HSE06 on r2SCAN geometries run on In2O3 with an amorphous structure, H atom (of a hydroxyl; nearest O at 0.973 and 2.18 Å; its O has In at 2.19 Å (which has 6 O), In at 2.27 Å (6 O), In at 2.29 Å (5 O)) at interstitial H (charge -1; as a hydroxyl; nearest metals In at 2.6 Å, In at 2.7 Å, In at 2.7 Å, In at 2.9 Å and In at 3.5 Å) (remark: such values missed their lab check, which had only other elements; a learned potential made the glass; it may ionize in a larger cell; metals trap two of the electrons, and in HSE06 such forms are almost never as stable as charge +1; includes a lasting rearrangement of the glass) finished: quadrupole coupling C_Q of ²H = 0.277 MHz, field-gradient asymmetry η = 0.00
r2SCAN with half a core hole run on amorphous In-Ga-Zn-O (In:Ga:Zn = 1:3:6), O atom (neighbours Ga at 1.96 Å (which has 4 O), Ga at 1.98 Å (4 O), Zn at 1.98 Å (4 O), Zn at 2.24 Å (4 O); 2.81 Å from the defect) at an O vacancy (charge +2; the missing O was bonded to 2 Ga and 2 Zn; nearest metals Zn at 2.1 Å, Ga at 2.5 Å, Zn at 2.5 Å, Ga at 3.3 Å and Ga at 3.3 Å), 1 eV broadening applied, energy calibrant: measured ZnO peak (remark: not checked against measurements; a learned potential made the glass; includes a lasting rearrangement of the glass) finished: peak cross-section of the O K-edge absorption (1st of 3 peaks) = 1.11 Mb, peak cross-section of the O K-edge absorption (2nd of 3 peaks) = 1.42 Mb, peak cross-section of the O K-edge absorption (3rd of 3 peaks) = 0.56 Mb
PBEsol on rescaled r2SCAN geometries run on PtAl [P213], free-standing 1.22 nm thick (100) film, 10 atomic layers, both faces Al/Pt-terminated and cut 0.92 Å above the next Al/Pt layer, with 4.2 F atoms/nm² adsorbed in an ordered layer on the top face, 300 K, current along the less conductive in-plane <100> axis (remark: not checked against measurements) finished: ballistic conductance per width = 4.21 G₀/nm, ballistic conductance per cross-sectional area = 0.268 ×10¹⁵ S/m², ratio to the bulk's ballistic conductance per area = 1.29, ratio to the bulk's conductivity (at the same constant relaxation time) = 1.05, ratio to the clean film's ballistic conductance (along the same crystal direction) = 0.824
harmonic transition-state theory on RPBE//rev-vdW-DF2 run on the reaction CH3OH* → CH2OH* + H* on Mo(110) precovered with 3.6 PF3 per nm², 1.12 nm² cell finished: log10 of the forward rate constant in s⁻¹ (200 °C) = 4.8, log10 of the forward rate constant in s⁻¹ (300 °C) = 6.1, log10 of the forward rate constant in s⁻¹ (400 °C) = 7.1, log10 of the backward rate constant in s⁻¹ (300 °C, per site at unit coverages) = 2.7
HSE run on an O vacancy with added H near the interface of amorphous Al2O3 on amorphous SiO2, 5.2 Å into the amorphous Al2O3 from interface 1 (remark: one site in one model; includes a wider rearrangement of the stack; a lower structure may be missing; the passivant doesn't stay bonded at the defect; its depth differs with its charge; not checked against measurements) finished: binding energy (positive if bound) relative to interstitial H 2.1 Å into the amorphous Al2O3 (Fermi level at the VBM of amorphous Al2O3) = 1.37 eV
r2SCAN+rVV10//rev-vdW-DF2 run on reaction Al(N(CH3)2)2Cl* → Al(N(CH3)2)Cl* + N(CH3)2* on Al/Cu-terminated θ-CuAl2(101) (remark: the same calculation in rev-vdW-DF2 missed its lab check) finished: activation barrier from the adsorbed reactant = 0.63 eV, energy of the transition state relative to the gas-phase reactant = -2.17 eV
DD-PBE0 run on substitutional chlorine impurity (Cl_O) in an amorphous oxide of In and Zn in the atomic ratio 1:3, O site, first-shell Zn at 1.92, 1.96, 1.99 and 2.02 Å in the undefected cell (remark: a learned potential made the glass; not checked against measurements; one site in one model) finished: Fermi level, counted upwards from the conduction band minimum, at which the ion takes two electrons and parts into a neutral O vacancy and a distant ion (charge +1) = 0.91 eV
DFT-LDA run on Ruddlesden-Popper Sr5Ti4O13 with 1 Pb for Sr in 2 formula units, stress-free, space group P1, the ideal Ruddlesden-Popper cell's axes a ≤ b (remark: not checked against measurements; includes local shifts around the defects) finished: mean polar displacement of Ti along a = 0.001 Å, mean polar displacement of Ti along b = 0.014 Å, mean polar displacement of Ti along c = 0.010 Å
ωB97M-V//PBE0-D3(BJ) run on the gas-phase reaction Sr(OEt)2 → Sr(OH)(OEt) + C2H4 (remark: not checked against measurements) finished: Gibbs energy of reaction at 298 K and 1 bar = 8 kJ/mol, Gibbs energy of reaction at 500 K and 1 bar = -25 kJ/mol
ωB97M(2) with measured sublimation enthalpies and rev-vdW-DF2's formation energy of the solid run on reaction 3 Ni(dmap)2(g) + 1/2 [AlCl3]2(g) + 3/2 H2(g) → Ni3Al(s) + 3 Hdmap(g) + 3 CH3N(CH3)CH2C(CH3)O(g) + 3 HCl(g), Hdmap: 1-dimethylamino-2-propanol, dmap: 1-dimethylamino-2-propoxide (remark: the same calculation in ωB97M-V missed its lab check) finished: reaction enthalpy at 298 K = 4.66 eV
r2SCAN+rVV10 run on a shorted capacitor of polar (Pca21) HfO2 (001) between Mo(110) electrodes, 10 cation planes thick, bcc Mo strained to fit the film, abrupt single-domain model, polarization counted from cubic fluorite (remark: not checked against measurements) finished: out-of-plane polarization in the film's middle as a share of the bulk's = 104 %
rev-vdW-DF2 run on bond scission in Al(CH3)3* to give Al(CH3)2* and CH3* on Al-terminated RuAl(100) with a pre-existing F adlayer of 14.9 atoms per nm², in-plane cell area 1.07 nm² (remark: the surface itself rearranges) finished: Al-C distance in the transition state (breaking bond) = 3.26 Å, magnitude of the transition state's imaginary frequency (rigid slab) = 43 cm-1, net Bader charge on the adsorbate in the transition state = 0.25 e, zero-point correction to the forward barrier = 0.09 eV
r²SCAN run on amorphous In-Zn oxide (In:Zn = 1:2), O atom (bonded to 2 In and 2 Zn; 3.02 Å from the defect) at an O vacancy holding one H (charge +1; as H on metal; the missing O was bonded to 2 In and 2 Zn; nearest metals Zn at 2.0 Å, In at 2.1 Å, Zn at 2.1 Å, In at 2.5 Å and Zn at 2.9 Å) (remark: not checked against measurements; a learned potential made the glass; without the cell's charged background, about 0.2 eV higher per unit of positive charge; with the core hole its sign may differ) finished: initial-state O 1s binding-energy shift (relative to its element's mean in the defect-free film) = -0.12 eV, initial-state O 1s binding-energy shift (relative to the same atom without the defect) = 0.03 eV
PBEsol on rescaled r2SCAN geometries run on tantalum nitride [P-6m2], unsupported (0001) film with a thickness of 1.3 nm, made, 9 atomic layers thick, Ta-terminated top and bottom, top side covered with 6.7 ordered H adatoms per nm² (remark: not checked against measurements) finished: adsorption energy per H atom (against ½ H2, negative if bound, without zero-point energy) = -1.45 eV
r²SCAN run on amorphous InGaO_x (In/Ga = 2/1), O atom (bonded to 1 In and 2 Ga; 1.82 Å from the defect) at interstitial H (charge +1; as a hydroxyl; nearest metals Ga at 2.4 Å, In at 2.6 Å, Ga at 2.8 Å, Ga at 2.9 Å and In at 3.0 Å) (remark: not checked against measurements; a learned potential made the glass; without the cell's charged background, about 0.2 eV higher per unit of positive charge; with the core hole its sign may differ) finished: initial-state O 1s binding-energy shift (relative to its element's mean in the defect-free film) = 0.56 eV, initial-state O 1s binding-energy shift (relative to the same atom without the defect) = 0.27 eV
rev-vdW-DF2 run on hydrogen in-diffusion at Rh(100), 10.4 hydrogen adatoms per square nanometer (6 per cell), all left on the surface but the most weakly bound, which moves from its best buried site no deeper than 2.15 Å to its best site 2.15 to 4.3 Å deep (remark: not checked against measurements; the saddle leads to a state with another adatom moved) finished: overall barrier (without zero-point energy) = 0.35 eV, zero-point correction to the barrier = 0.08 eV, rate prefactor (300 °C) = 5.9e+12 s⁻¹